DFT (r2SCAN) gives P on N's site in wurtzite InN [P63mc] (neutral) a displacement of P from the lattice site of 0.03 Å.